Calculated properties

According to PBEsol ΔSCF on r²SCAN+rVV10 geometries, a C atom (in C4H12N2Sn; bonded to 3 H and N; C-N 1.46 Å; one of 3 alike) of the adsorbed product of the step O-Sn(NMe2)3* + H → O-Sn(NMe2)2* + HNMe2 (earlier: Sn(NMe2)4 binds at O-H and loses NMe2 as HNMe2) on SiO2(101) (α-cristobalite, single SiOH: 4.9 nm⁻²) (coverage 0.61 per nm²) (remark: not checked against measurements; the product may have lower forms) has a C 1s core-electron binding energy shift (ΔCEBE) relative to C attached to 3 H and one N in gaseous Sn(N(CH3)2)4 of 0.40 eV.

At the r²SCAN ΔSCF on HSE06 geometries level, a C atom (bonded to 1 O at 1.48 Å and 3 Si at 1.89 to 1.91 Å; 3.2 Å from the defect's centre; 0.8 Å into the 4H-SiC from the interface at the C face (000-1) of 4H-SiC) at a C dangling bond (backed by three Si) with added F (charge 0; at the interface at the C face (000-1) of 4H-SiC) in a stack of atomistic model 3 of SiO2 on the basal planes of 4H-SiC (remark: atoms' shifts narrowly missed their lab check; one small model of the interface) shows a C 1s core-level shift relative to the mean binding energy inside defect-free 4H-SiC of 1.70 eV.

According to PBEsol ΔSCF on r²SCAN+rVV10 geometries, a C atom (in C2F3O2; bonded to 2 O and C) of reacted CF3COOH (split into C2F3O2 (on Hf) and H (on O)) on OH-terminated amorphous HfO2 (6.7 OH nm⁻²) (coverage 0.84 per nm²) (remark: not checked against measurements; one small patch, and a learned potential made the glass; other products may be lower; less sure, as electrons probably drifted into a level that the hole pulls down) has a ΔBE(C 1s) vs. C bonded to 2 O and C in CF3COOH(g) of -2.90 eV.

At the HSE06 ΔSCF on r²SCAN+rVV10 geometries level, a C atom (bonded to O and 2 C, and to Ge of the surface) of intact adsorbed hexafluoroacetylacetone (enol) on clean p(2×2)-reconstructed Si0.5Ge0.5(100) surface with asymmetric dimers (coverage 0.82 per nm²) (remark: not checked against measurements; one random arrangement of the alloy) shows a change in carbon 1s binding energy from that of carbon bonded to O and 2 C in gaseous hexafluoroacetylacetone at heavy-atom distances of 1.31, 1.36 and 1.52 Å of -3.14 eV.

According to r²SCAN ΔSCF on r²SCAN+rVV10 geometries, a C atom (bonded to 3 H and N; one of 2 alike) of intact adsorbed SiH3(NMe2) on Ru(0001)-(2×2) with 0.25 ML of O in hcp sites (coverage 0.99 per nm²) (remark: not checked against measurements; at best metastable, as a reacted form is lower) has a core-level C 1s binding-energy shift (relative to C bonded to 3 H and N in gaseous SiH3(NMe2), after adding the adsorbate-free surface's work function) of -0.99 eV, an initial-state part of the C 1s shift (relative to C bonded to 3 H and N in gaseous SiH3(NMe2), after adding the adsorbate-free surface's work function) of 1.23 eV and a final-state (screening) part of the C 1s shift (relative to C bonded to 3 H and N in gaseous SiH3(NMe2), after adding the adsorbate-free surface's work function) of -2.22 eV.

According to r²SCAN ΔSCF on r²SCAN+rVV10 geometries, a C atom (bonded to O and S, and to 2 Ni of the surface) of intact adsorbed COS on pristine NiAl(110) (coverage 1.08 per nm²) (remark: not checked against measurements; at best metastable, as a reacted form is lower) has a C 1s BE shift (adsorbate-free surface WF added, ref. C bound to O and S in COS gas) of -5.10 eV, an initial-state part of the C 1s shift (relative to C bonded to O and S in gaseous COS, after adding the adsorbate-free surface's work function) of -0.54 eV and a final-state (screening) part of the C 1s shift (relative to C bonded to O and S in gaseous COS, after adding the adsorbate-free surface's work function) of -4.56 eV.

At the r²SCAN ΔSCF on r²SCAN+rVV10 geometries level, a C atom (bonded to O and S) of intact adsorbed COS on bare Rh(111) (coverage 1.01 per nm²) (remark: not checked against measurements; at best metastable, as a reacted form is lower) shows a C 1s BE shift (adsorbate-free surface WF added, ref. C bound to O and S in COS gas) of -3.56 eV, an initial-state part of the C 1s shift (relative to C bonded to O and S in gaseous COS, after adding the adsorbate-free surface's work function) of 0.88 eV and a final-state (screening) part of the C 1s shift (relative to C bonded to O and S in gaseous COS, after adding the adsorbate-free surface's work function) of -4.44 eV.

According to PBEsol ΔSCF on r²SCAN+rVV10 geometries, a C atom (in C10H10Co2O4; bonded to O and 2 Co, and to Ir of the surface) of reacted dicobalt hexacarbonyl tert-butylacetylene (split into C10H10Co2O4 (on Ir), CO (on Ir and O) and CO2 (with O from the slab, with no bond to the surface)) on Ir(111), with a quarter layer of O in fcc hollows (2×2) (coverage 0.98 per nm²) (remark: not checked against measurements; other products may be lower) has a core-level C 1s binding-energy shift (relative to C bonded to O and Co in gaseous CCTBA, after adding the adsorbate-free surface's work function) of -1.87 eV.

At the RPBE ΔSCF on r²SCAN+rVV10 geometries level, a C atom (bonded to H, N and C) of intact adsorbed pyridine on W(110) (clean surface) (coverage 0.88 per nm²) (remark: not checked against measurements) shows a core-level C 1s binding-energy shift (relative to C bonded to H, N and C in gaseous pyridine, after adding the adsorbate-free surface's work function) of -1.38 eV.

According to PBEsol ΔSCF on r²SCAN+rVV10 geometries, a C atom (in C4H8O; bonded to 3 H and C) of reacted butanal (inserted into a surface Si-Si bond) on Si(100)-(2×1), with one Cl on each dimer atom (coverage 0.85 per nm²) (remark: not checked against measurements; other products may be lower) has a core-level C 1s binding-energy shift (relative to C bonded to 3 H and C in gaseous butanal) of -0.89 eV.

At the RPBE ΔSCF on r²SCAN+rVV10 geometries level, a C atom (bonded to 3 H and N; one of 2 alike) of intact adsorbed SiH3(NMe2) on pristine RuAl(110) (coverage 1.00 per nm²) (remark: not checked against measurements; at best metastable, as a reacted form is lower) shows a core-level C 1s binding-energy shift (relative to C bonded to 3 H and N in gaseous SiH3(NMe2), after adding the adsorbate-free surface's work function) of -1.12 eV.

At the RPBE ΔSCF on r²SCAN+rVV10 geometries level, a C atom (bonded to 2 H and 2 C; C-C 1.52 Å) of intact adsorbed BuSH on half-monolayer (2×1) phase of O in triply coordinated sites on Mo(110) (coverage 0.89 per nm²) (remark: not checked against measurements; at best metastable, as a reacted form is lower; the hole is probably overscreened in this small cell) shows a core-level C 1s binding-energy shift (relative to C bonded to 2 H and 2 C in gaseous BuSH, 1.52 and 1.53 Å from its heavy neighbours, after adding the adsorbate-free surface's work function) of -0.72 eV.

At the r²SCAN ΔSCF on r²SCAN+rVV10 geometries level, a C atom (in C4F5; bonded to 2 C and F; C-C 1.35 to 1.43 Å, C-F 1.36 Å) of reacted hexafluorobutadiene (split into C4F5 (on N) and F (on Si)) on amorphous Si3N4 with 4.3 NH2 and 4.3 NH per nm² (coverage 0.86 per nm²) (remark: not checked against measurements; one small patch, and a learned potential made the glass; the surface is metastable, as it has a lower form; other products may be lower) shows a core-level C 1s binding-energy shift (relative to C bonded to 2 C and F in gaseous C4F6) of -3.63 eV, an initial-state part of the C 1s shift (relative to C bonded to 2 C and F in gaseous C4F6) of -2.07 eV and a final-state (screening) part of the C 1s shift (relative to C bonded to 2 C and F in gaseous C4F6) of -1.56 eV.

At the r²SCAN ΔSCF on r²SCAN+rVV10 geometries level, a C atom (bonded to 2 H, N and C; one of 4 alike) of intact adsorbed Zr(NEtMe)4 on bare (0001) surface of α-Al2O3 (coverage 0.73 per nm²) (remark: not checked against measurements) shows a core-level C 1s binding-energy shift (relative to C bonded to 2 H, N and C in gaseous Zr(NEtMe)4) of -0.21 eV, an initial-state part of the C 1s shift (relative to C bonded to 2 H, N and C in gaseous Zr(NEtMe)4) of 0.66 eV and a final-state (screening) part of the C 1s shift (relative to C bonded to 2 H, N and C in gaseous Zr(NEtMe)4) of -0.87 eV.

At the r²SCAN ΔSCF on r²SCAN+rVV10 geometries level, a C atom (in C5H8InO3; bonded to O and 2 C; one of 2 alike) of the adsorbed product of the step O-In(acac)2* + H2O → O-In(OH)(acac)* + Hacac (earlier: In(acac)3 binds at O-H and loses acac as Hacac) on OH-terminated amorphous InGaZnO4 (6.9 OH nm⁻²) (coverage 0.86 per nm²) (remark: not checked against measurements; one small patch, and a learned potential made the glass; the surface is metastable, as it has a lower form; the product may have lower forms) shows a core-level C 1s binding-energy shift (relative to C bonded to O and 2 C in gaseous In(acac)3) of -0.49 eV, an initial-state part of the C 1s shift (relative to C bonded to O and 2 C in gaseous In(acac)3) of 0.47 eV and a final-state (screening) part of the C 1s shift (relative to C bonded to O and 2 C in gaseous In(acac)3) of -0.96 eV.

At the HSE06 ΔSCF on r²SCAN+rVV10 geometries level, a C atom (in CH3O3S; bonded to 3 H and S) of the adsorbed product of the step OH* + MeSO3H → O3SMe* + H2O on hydroxylated bixbyite In2O3(111), with 3.4 bridging OH per nm² (coverage 0.56 per nm²) (remark: not checked against measurements; the product may have lower forms) shows an EB(C 1s) − EB(C 1s, C bonded to 3 H and S in gas-phase MeSO3H) of -1.28 eV.